## orthorhombic intermetallic YPdIn (space group Pnma, no. 62)
r2SCAN results
bare Drude plasma energy: 3.60 eV
minimum unscreened plasma energy over polarizations: 2.96 eV
lowest-energy plasmon: 12.23 eV
plasmonic figure of merit −ε′/ε″ at 633 nm: 0.17
total solar absorptance of an opaque surface: 41 %
light transmittance τ_v of a 10 nm layer: 28 %

## monoclinic Sr6PN2Cl3 (space group C2/m, no. 12)
r²SCAN+rVV10 results
hole effective mass at 9° from the a axis: 6.0 m0
hole effective mass along the b axis: 6.4 m0
valence-band hole effective mass at an angle of 9° to the reciprocal axis c*: 37 m0

## K2TlNpBr6 (space group P21/c)
r²SCAN+rVV10 shifted to the HSE06 gap results
n_∞: 1.78
high-frequency dielectric constant ε_∞: 3.17
refractive index at 589 nm: 1.81
birefringence in the long-wavelength limit: 0.033
Δn at 589 nm: 0.038
ν_d: 31

## orthorhombic ZnSeO3 (space group Pnma, no. 62)
HSE06 results
calculated lowest direct bandgap: 5.39 eV
calculated E_g^SOC: 5.17 eV

## cubic Laves phase TaCr2
r2SCAN results
PDOS(E_F) of tantalum 5d orbitals per eV per atom of Ta: 0.54
PDOS(E_F) of chromium 3d orbitals per eV per atom of Cr: 0.88

## orthorhombic nickel rhodium germanide (NiRhGe2) (space group Pmc2_1, no. 26)
r2SCAN results
second-order elastic constant C11: 173 GPa
second-order elastic constant C12: 133 GPa
second-order elastic constant C13: 149 GPa
second-order elastic constant C22: 236 GPa
second-order elastic constant C23: 116 GPa
second-order elastic constant C33: 280 GPa

## orthorhombic zinc indium tin selenide (ZnInSnSe4) (space group Imma, no. 74)
r²SCAN+rVV10 results
maximum ρλ over the transport axes: 44.5 ×10⁻¹⁶ Ω m²

## monoclinic yttrium iron germanide (YFe3Ge2) (space group C2/m, no. 12)
r2SCAN results
Bader volume averaged over Y sites: 15.8 Å^3
Bader volume averaged over Fe sites: 12.9 Å^3
Bader volume averaged over Ge sites: 20.5 Å^3